DFT results

formula & space group & system & method & remark & result & experiment \\
\hline
WSeTe & P6_3mc, hexagonal & 2D sheet, 4 layers thick & r2SCAN+D3(BJ) & doubtful & electron affinity 5.49 eV & - \\
MgSb2 & P2_1/m, monoclinic & (010)-oriented surface, 8.1 Å thick & PBEsol & - & density of states within about 0.2 eV of the Fermi level 0.313 states/eV per atom & - \\
Bi3SbSeTe5 & Cm, monoclinic & 2D sheet, 1-layer-thick film & HSE06 & - & calculated smallest direct gap 1.582 eV & - \\
TiCrC2 & R-3m, rhombohedral & (11-20)-oriented surface, 5.9 Å thick & PBEsol & - & surface energy 3.11 J/m² & - \\
Ti2C & Fd-3m & B substituting for C, 12.5% B & r2SCAN & - & density of states within about 0.4 eV of the Fermi level 0.531 states/eV per atom & - \\
TaNbAsP & Imm2, orthorhombic & - & PET-OMat-S (machine-learned potential) & without LO-TO splitting & highest zone-center phonon 368 cm⁻¹ & - \\
orthorhombic platinum silicide & - & point defect Ga_Si, 25% Ga substitution & revPBE & - & density of states within about 0.4 eV of the Fermi level 0.213 states/eV per atom & - \\
GeSi3 & Cm, monoclinic & - & PBE & - & lattice constant a 14.56 Å; lattice constant b 3.904 Å; lattice constant c 6.756 Å; β of the conventional cell 117.7 ° & - \\
Co2Al5 & C2/m, monoclinic & (100)-oriented surface, 8.4 Å thick & PBE & - & density of states within about 0.2 eV of the Fermi level 0.424 states/eV per atom & - \\
Sc3CoC4 & Immm & (100) surface, 8.5 Å film & r2SCAN & - & surface energy 2.40 J/m² & - \\
anatase HfO2 & I41/amd & (001) surface, 7.8 Å film & PBE & - & calculated band gap 3.76 eV & bulk HfO2 (phase not stated): band gap 5.65 eV (indirect) \\
Cd2HgZnS4 & P3m1, trigonal & - & PBEsol & - & lattice constant a 4.034 Å; lattice constant c 13.31 Å & - \\
ScAlTa2O8 & Imm2, orthorhombic & point defect W_Ta (site 2 of 2), 1 out of 6 & PBEsol & - & net spin moment of the cell 1 μB; largest spin moment on one atom 0.673 μB & - \\
MgCd3Te4 & R3m, rhombohedral & point defect In_Cd (site 2 of 3), 1 out of 12 & r2SCAN & doubtful: it includes the strain energy of another functional's geometry & substitution energy 1.08 eV & - \\
Fe2PtPd & Pmmm & (110) surface, 8.7 Å film & PET-OMat-S (machine-learned potential) & - & surface energy 1.70 J/m² & - \\
Sn2S3Se & Cm, monoclinic & neutral point defect S_Se (site 2 of 2), periodic cell with 24 atoms & r2SCAN+D3(BJ) & - & mean outward shift of the defect site's first shell of neighbours -0.021 Å; largest shift of a host atom 0.027 Å & - \\
La2Mn3Ir3Ge4 & P2/m & In substituting for Ge, 25% In & r2SCAN & - & density of states within about 0.4 eV of the Fermi level 0.534 states/eV per atom; spin polarisation near the Fermi level -15.02 %; net spin moment of the cell 9.278 μB; largest spin moment on one atom 3.466 μB & - \\
AlNbTe4 & P2/m, monoclinic & - & LDA & doubtful: it includes the strain energy of another functional's geometry & formation energy -0.30 eV per atom & - \\
C3Si & R3m, rhombohedral & (11-20)-oriented surface, 8.5 Å thick & PBE & - & work function 4.92 eV & - \\
Ga2SeS & P-6m2, hexagonal & - & PBE+D3(BJ) & - & elastic constant C44 11.21 GPa; Poisson's ratio (Hill average) 0.239 & - \\
TiPb2S6 & P-3m1, trigonal & - & LDA & - & calculated gap between filled and empty levels 0.000 eV & - \\
Hg2Zn3S2Te3 & Cm, monoclinic & point defect Cu_Zn (site 1 of 3), 1 out of 9 & LDA & doubtful & net spin moment of the cell 0.001 μB; largest spin moment on one atom 0.000 μB & - \\
InGaTe2 & - & point defect Ge_Ga in a sheet, 11.1% Ge substitution & LDA & doubtful & net spin moment of the cell 0.183 μB; largest spin moment on one atom 0.019 μB & - \\
Y2Sc2InN5 & I4/mmm & - & r2SCAN+rVV10 & - & calculated band gap 0.71 eV & - \\